At the r2SCAN+rVV10//rev-vdW-DF2 level, TiCl₄* → TiCl₃* + Cl* over Al-terminated Al₃Ti(110) in the presence of 5.7 C₂H₅ per nm² (1.4 nm² cell) (remark: the same calculation in rev-vdW-DF2 missed its lab check on clean surfaces' barriers; the program warned about an electronic state; the layer rearranges into a higher form than its reference, and a lower one may exist; only an estimate, as no saddle converged) shows an activation energy (E_a) relative to the adsorbed reactant state of 1.04 eV and a transition-state level on the energy profile, with the gas-phase reactant as zero of 0.65 eV.

According to optB88-vdW//rev-vdW-DF2, the reaction AlCl* → Al* + Cl* on Al/Rh-terminated RhAl(110) precovered with 7.9 P per nm² (1.01 nm² cell) (remark: the same calculation in rev-vdW-DF2 missed its lab check on clean surfaces' barriers; the surface itself rearranges; the layer rearranges into a lower form than its reference; the layer has a lower arrangement that the search missed; the barrier may be too high, as the path starts above the reactants' lowest state; counts from the reactant's rearranged layer; the top may be too high, as its layer is in a higher form than the reactant's; the search may have missed a lower arrangement of the layer) has an activation energy (E_a) relative to the adsorbed reactant state of 1.96 eV.

At the optB88-vdW//rev-vdW-DF2 level, the reaction N2H4* → 2 NH2* on Ru(0001) precovered with 3.1 Me-amd per nm² (1.59 nm² cell, Me-amd: N,N'-dimethylacetamidinate) (remark: the same calculation in rev-vdW-DF2 missed its lab check on clean surfaces' barriers) shows an activation energy (E_a) relative to the adsorbed reactant state of 0.50 eV and an E_TS − E(separately adsorbed products) of 2.60 eV.

At the RPBE//rev-vdW-DF2 level, the surface reaction SiH₃CH₃(ad) → SiH₂CH₃(ad) + H(ad) on the Si termination of tetragonal MoSi₂(112) in the presence of preadsorbed Si (16.9 atoms per nm²) (1.24 nm² cell) (remark: the surface itself rearranges; the layer rearranges into a lower form than its reference; the layer has a lower arrangement that the search missed; counts from the reactant's rearranged layer; the reactant is unbound in this method, so this means little) shows an activation energy (E_a) relative to the adsorbed reactant state of 0.48 eV.

According to RPBE//rev-vdW-DF2, the decomposition of surface-bound SiH₂Cl₂ to surface-bound SiH₂Cl and Cl on Si-terminated CoSi₂(111) bearing an EtCp precoverage of 3.4 per nm² (1.49 nm² cell) (remark: the layer has a lower arrangement that the search missed; only an estimate, as no saddle converged; the reactant is unbound in this method, so this means little) has an activation energy (E_a) relative to the adsorbed reactant state of 2.61 eV.

According to optB88-vdW//rev-vdW-DF2, the reaction NH3* → NH2* + H* on Si/Ti-terminated Ti5Si3(0001) (remark: the same calculation in rev-vdW-DF2 missed its lab check; the program warned about an electronic state) has an activation energy (E_a) relative to the adsorbed reactant state of 0.73 eV and a transition-state level on the energy profile, with the gas-phase reactant as zero of -0.53 eV.

At the r2SCAN+rVV10//rev-vdW-DF2 level, TiCl₄* dissociation to TiCl₃* + Cl* over I-precovered (5.9 nm⁻²), Si-terminated C54-TiSi₂(111) (1.36 nm² cell) (remark: the same calculation in rev-vdW-DF2 missed its lab check on clean surfaces' barriers; the layer has a lower arrangement that the search missed; only an estimate, as no saddle converged) shows an activation energy (E_a) relative to the adsorbed reactant state of 0.52 eV.

According to r2SCAN+rVV10//rev-vdW-DF2, the dissociation of adsorbed MoO₂Cl into adsorbed MoOCl and adsorbed O on the Si-terminated (110) surface of Mo₃Si precovered with 8.9 O per nm² (1.35 nm² cell) (remark: the same calculation in rev-vdW-DF2 missed its lab check on clean surfaces' barriers; the surface itself rearranges; the layer rearranges into a higher form than its reference, and a lower one may exist; the layer has a lower arrangement that the search missed; the barrier may be far too high, as the path may not begin at the reactant's lowest pose) has an activation energy (E_a) relative to the adsorbed reactant state of 0.58 eV.

According to RPBE//rev-vdW-DF2, the reaction Cu(hfac)* → Cu* + hfac* on Al/Cu-terminated θ-CuAl2(101) (hfac: hexafluoroacetylacetonate) (remark: the saddle has no imaginary mode on a rigid slab; the surface itself rearranges; the barrier may be far too high, as the path may not begin at the reactant's lowest pose; the top lies below the separated reactants or products) has an activation energy (E_a) relative to the adsorbed reactant state of -0.13 eV.

According to RPBE//rev-vdW-DF2, the reaction ScCp2Cl* → ScCp2* + Cl* on Al/Sc-terminated Al3Sc(111) precovered with 2.5 (Cp) per nm² (2.03 nm² cell) (remark: an adsorbed state may be short-lived; the surface itself rearranges) has an activation energy (E_a) relative to the adsorbed reactant state of 1.28 eV.

According to RPBE//rev-vdW-DF2, SiHF₂* → SiHF* + F* on the Si-terminated Mo₅Si₃(110) surface has an activation energy (E_a) relative to the adsorbed reactant state of 1.10 eV.

At the rev-vdW-DF2 level, the reaction NH3* → NH2* + H* on Ir(211) precovered with 1.6 (MeCp) per nm² (1.82 nm² cell) (remark: this method missed its lab check on clean surfaces' barriers) shows an activation energy (E_a) relative to the adsorbed reactant state of 0.94 eV and an E_TS − E(separately adsorbed products) of 1.64 eV.

At the rev-vdW-DF2 level, the surface reaction Hf(CH₃O)(CH₃)* → Hf(CH₃)* + CH₃O* on the Si termination of HfSi(210) indexed with b < c < a (remark: this method missed its lab check) shows an activation energy (E_a) relative to the adsorbed reactant state of 1.56 eV.

According to r2SCAN+rVV10//rev-vdW-DF2, the dissociation of adsorbed CF₂C(O)CC(CF₃)O into adsorbed CF₃C(O)CC(CF)O and F on Rh(100) (remark: the same calculation in rev-vdW-DF2 missed its lab check) has an activation energy (E_a) relative to the adsorbed reactant state of 0.59 eV.

At the optB88-vdW//rev-vdW-DF2 level, SiClN(CH₃)₂(ads) → SiN(CH₃)₂(ads) + Cl(ads) on NiSi(010) (Ni/Si termination, b < a < c) (remark: the same calculation in rev-vdW-DF2 missed its lab check) shows an activation energy (E_a) relative to the adsorbed reactant state of 0.75 eV.

According to RPBE//rev-vdW-DF2, the splitting of surface-bound AlH(CH₃)₂ into surface-bound Al(CH₃)₂ and H on the Al/Ni-terminated (110) face of NiAl already carrying 7.5 CH₃ adsorbates per square nanometer (0.94 nm² cell) (remark: the layer rearranges into a lower form than its reference; an adsorbed state may be short-lived; the layer has a lower arrangement that the search missed; counts from the reactant's rearranged layer; the top may be too high, as its layer is in a higher form than the reactant's; the reactant is unbound in this method, so this means little) has an activation energy (E_a) relative to the adsorbed reactant state of 0.28 eV.

According to r2SCAN+rVV10//rev-vdW-DF2, the dissociation of adsorbed CH₃CHOH into adsorbed CH₃COH and H on Pt(111) (remark: the same calculation in rev-vdW-DF2 missed its lab check) has an activation energy (E_a) relative to the adsorbed reactant state of 0.42 eV.

According to RPBE//rev-vdW-DF2, the reaction Si3H8* → SiH3SiH2* + SiH3* on Si-terminated MnP-type RhSi(011) (axes b < a < c) precovered with 4.4 PF3 per nm² (1.58 nm² cell) (remark: it may split as it lands; only an estimate, as no saddle converged; the reactant is unbound in this method, so this means little) has an activation energy (E_a) relative to the adsorbed reactant state of 1.44 eV.

According to optB88-vdW//rev-vdW-DF2, the reaction SiH3N(CH3)2* → SiH2N(CH3)2* + H* on Si-terminated IrSi(011) (axes b < a < c) precovered with 3.8 PF3 per nm² (1.57 nm² cell) (remark: the same calculation in rev-vdW-DF2 missed its lab check on clean surfaces' barriers; the layer rearranges into a higher form than its reference, and a lower one may exist) has an activation energy (E_a) relative to the adsorbed reactant state of 0.41 eV.

According to RPBE//rev-vdW-DF2, the decomposition of chemisorbed or physisorbed Hf(NH₃)F₃ to surface-bound Hf(NH₃)F₂ and F on Hf/N-terminated HfN(100) has an activation energy (E_a) relative to the adsorbed reactant state of 0.72 eV.

According to rev-vdW-DF2, the Al(N(CH₃)₂)2Cl* → Al(N(CH₃)₂)2* + Cl* step on Al-terminated ZrAl₃(110) in the D0₂₃ (tI16) structure (remark: this method missed its lab check) has an activation energy (E_a) relative to the adsorbed reactant state of 0.28 eV and a transition-state level on the energy profile, with the gas-phase reactant as zero of -2.73 eV.

At the rev-vdW-DF2 level, the reaction Al(CH3CH(CH2)CH3)(Me-amd)* → Al(CH3CH(CH2)CH3)* + Me-amd* on Al-terminated Ni2Al3(10-11) (Me-amd: N,N'-dimethylacetamidinate) (remark: this method missed its lab check; DFT didn't follow the whole path) shows an activation energy (E_a) relative to the adsorbed reactant state of 0.83 eV.

According to RPBE//rev-vdW-DF2, the reaction Co(acac)2* → Co(CH3C(O)CHC(CH2)O)(acac)* + H* on Co/Si-terminated CoSi(100) precovered with 2.6 N(CH3)2 per nm² (1.56 nm² cell, acac: acetylacetonate) (remark: the reactant is unbound in this method, so this means little) has an activation energy (E_a) relative to the adsorbed reactant state of 1.52 eV.

At the optB88-vdW//rev-vdW-DF2 level, the elementary step SiH₄* → SiH₃* + H* on the Si termination of NiSi₂(111) at 15.6 nm⁻² Ni precoverage (1.15 nm² cell) (remark: the same calculation in rev-vdW-DF2 missed its lab check on clean surfaces' barriers) shows an activation energy (E_a) relative to the adsorbed reactant state of 0.03 eV, an E_TS − E(separately adsorbed products) of 0.16 eV and a transition-state level on the energy profile, with the gas-phase reactant as zero of -1.24 eV.